First-principles data

Task: estimate the r²SCAN+rVV10 result for the (101) surface plane of AsO₂ (arsenic dioxide) (Pnma) (As termination above 2 O).
Answer: outer atoms move out from slab middle (As) -1.02 Å

Q: What does DFT-r2SCAN give for a self-trapped hole in CuAuSe4 (P21/m) (remark: no self-trapped carrier was found)?
A: The trapping energy is 0.00 eV.

Q: What does DFT-r2SCAN give for the (221) surface of BiMg2O2(PO4) (Cmcm) (ending in O over O)?
A: The calculated gap at face is 3.52 eV.

Task: estimate the r²SCAN+rVV10 with HSE06 band edges result for nitrogen on the selenium site in ordered MgTe₀.₅Se₀.₅ (P3m1) (Δμ at the growth limit of lowest defect ΔH_f) (remark: further charges may be stable).
Answer: formation energy with Fermi level in mid gap 1.40 eV

Task: estimate the r²SCAN with HSE06 band edges result for zinc on the indium site in InN (indium nitride) (F4̄3m).
Answer: unpaired electrons (charge 0) 1 and unpaired electrons (charge -1) 0.00

Q: What does DFT-r2SCAN give for nitrogen on the oxygen site in zincite (zinc oxide)?
A: The transition level above valence band (0/-1) is 0.65 eV.
Experiment gives ZnO (wurtzite, P63mc) a defect level above the valence band of 209 meV (for N, acceptor, bulk ZnO, DAP photoluminescence).

Q: What does r²SCAN+rVV10 give for Sr₄Ir (Cmce)?
A: The nearest neighbours (Sr–Ir) is 2.86 Å.

Q: What does r²SCAN+rVV10 give for the (001) surface plane of Cu₃O₂(AsF₆) (C2/m) (O termination above 3 Cu and, on the other side, F termination above 2 F)?
A: The mean surface energy is 0.25 J/m² and the mean tensile surface stress averaged over directions is 0.1 N/m.

Task: estimate the DFT-r2SCAN result for the (001) surface plane of ordered ZrCuSiAs₀.₅P₀.₅ (P4mm) (2 Cu termination above P).
Answer: work function 4.85 eV

Task: estimate the DFT-HSE06 result for a missing chlorine atom in TbAl₃Cl₁₂ (P3₁12) (Wyckoff site 6c, atomic coordinates 0.01, 0.18, 0.51) (remark: 4f levels left out).
Answer: transition level above valence band (+1/0) 3.70 eV, transition level below conduction band (+1/0) 1.95 eV, transition level above valence band (0/-1) 3.70 eV and transition level below conduction band (0/-1) 1.94 eV

Task: estimate the DFT-r2SCAN result for palladium dissolved at low concentration in Sr₂Cr₃As₂O₂ (I4/mmm) (remark: it replaces Cr; with a chemical potential of -0.24 eV for the replaced atom).
Answer: heat of solution from its element -0.48 eV

Task: estimate the r²SCAN+rVV10 result for the (0001) surface plane of TiS₂ (titanium disulfide) (P6₃/mmc) (S termination above Ti).
Answer: calculated gap at face 0.11 eV

Q: What does r²SCAN+rVV10 give for the (010) surface plane of Ba₄Sb₂SiSe₁₁ (Cmc2₁) (Si termination above 2 Se and Se, from the bulk band edges)?
A: The ionization energy is 5.27 eV.

Q: What does r²SCAN+rVV10 give for PtSnS4 (C2/m)?
A: The layer electron affinity is 4.96 eV, the layer thickness between outermost nuclei is 2.81 Å, the layer spacing in the crystal is 5.60 Å and the shortest contact between layers is 3.57 Å.

Task: estimate the DFT-r2SCAN result for the (001) surface plane of NbNiGe (Pnma) (Ni termination above Ge).
Answer: tensile surface stress averaged over directions 2.3 N/m

Q: What does r²SCAN+rVV10 give for a neutral missing lead atom in Pb₃SnTe₄ (P4/mmm) (2h position, fractional coordinates 0.5, 0.5, 0.25, under lead-rich conditions)?
A: The defect formation energy is 0.99 eV.

Task: estimate the r²SCAN with HSE06 band edges result for samarium on the copper site in kiddcreekite (Cu₆SnWS₈) (remark: further charges may be stable; 4f levels left out).
Answer: transition level above valence band (+2/+1) 0.95 eV, transition level below conduction band (+2/+1) 0.65 eV, transition level above valence band (+1/0) 1.31 eV and transition level below conduction band (+1/0) 0.29 eV

Task: estimate the DFT-HSE06 result for the (101̄2) surface plane of Zr₂N₂Se (P6₃/mmc) (Zr termination above N, from the bulk band edges).
Answer: electron affinity 3.10 eV

Task: estimate the r²SCAN with HSE06 band edges result for a native zinc interstitial in ZnP₂S₆ (C2/c) (Δμ at the growth limit of lowest defect ΔH_f) (remark: further charges may be stable).
Answer: formation energy with Fermi level at valence band top (charge +2) -0.93 eV, formation energy with Fermi level at valence band top (charge +1) 0.79 eV and formation energy with Fermi level at valence band top (charge 0) 2.20 eV

Task: estimate the DFT-HSE06 result for nitrogen on the oxygen site in scheelite-type potassium pertechnetate.
Answer: transition level above valence band (0/-1) 2.87 eV and transition level below conduction band (0/-1) 1.90 eV

Task: estimate the DFT-r2SCAN result for the (011) surface plane of Cu₂TiS₄ (Imma) (a half-occupied layer of Cu termination above Cu and S).
Answer: outer atoms move out from slab middle (Cu) -0.75 Å

Q: What does DFT-r2SCAN give for the (010) surface plane of Ca₂Pd₂Si (Fdd2) (Si termination above Ca)?
A: The work function is 3.56 eV.

Q: What does r²SCAN+rVV10 with HSE06 band edges give for nitrogen on the sulfur site in GeAsS (Pnna)?
A: The transition level above valence band (0/-1) is 0.89 eV and the transition level below conduction band (0/-1) is 1.70 eV.

Task: estimate the r²SCAN with HSE06 band edges result for a native magnesium interstitial in MgNH (magnesium imide) (P6/m).
Answer: transition level above valence band (+2/+1) 2.03 eV, transition level below conduction band (+2/+1) 1.48 eV, transition level above valence band (+1/0) 2.44 eV and transition level below conduction band (+1/0) 1.07 eV

Q: What does r²SCAN+rVV10 with HSE06 band edges give for Ge on P's site in AgP15 (P-1) (site 2i at 0.37 0.55 0.63)?
A: The emission width at 300 K (electron capture at charge 0) is 0.18 eV.

Q: What does DFT-HSE06 give for N on O's site next to Zn on Sn's site in rutile SnO2 (P42/mnm) (remark: N_O–Zn_Sn(+5) may not be converged)?
A: The net spin moment (charge +5) is 0 μB.

Task: estimate the DFT-r2SCAN result for a neutral missing nickel atom in hexagonal nickel nitride (Ni-rich).
Answer: unrelaxed formation energy 0.90 eV and change of net moment 0.0 μB

Q: What does r²SCAN with HSE06 band edges give for a missing oxygen atom in CoNbO₄ (C2/m) (on the 4i (0.26, 0, 0.64) site) (remark: further charges may be stable)?
A: The zero phonon line (hole capture at charge 0) is 2.29 eV, the relaxation energy (hole capture at charge 0) is 0.41 eV, the mean phonon energy (hole capture at charge 0) is 45 meV, the lower bound on the Huang Rhys factor (hole capture at charge 0) is 9.1, the classical barrier to nonradiative capture (hole capture at charge 0) is 2.16 eV and the emission peak if radiative (hole capture at charge 0) is 1.88 eV.

Q: What does r²SCAN with HSE06 band edges give for Te vacancy in Cu2HfTe2Se (C2/m) (site 4i at 0.42 0 0.63)?
A: The emission width at 300 K (electron capture at charge +2) is 0.27 eV.

Task: estimate the r²SCAN+rVV10 with HSE06 band edges result for Ge vacancy in Cu2CdGeTe4 (I-42m) (in the growth that favours it most) (remark: further charges may be stable).
Answer: formation energy with Fermi level at valence band top (charge -4) 5.35 eV

Q: What does r²SCAN with HSE06 band edges give for cobalt on the zinc site in ZnTaO₃F (P1̄) (Δμ at the growth limit of lowest defect ΔH_f) (remark: further charges may be stable)?
A: The formation energy with Fermi level at valence band top (charge -3) is 16.92 eV.

Task: estimate the r²SCAN+rVV10 with HSE06 band edges result for carbon on the arsenic site in ordered AlSb₀.₂₅As₀.₇₅ (P4̄3m) (Δμ at the growth limit of lowest defect ΔH_f).
Answer: formation energy with Fermi level at valence band top (charge 0) 2.01 eV and formation energy with Fermi level at valence band top (charge -1) 2.09 eV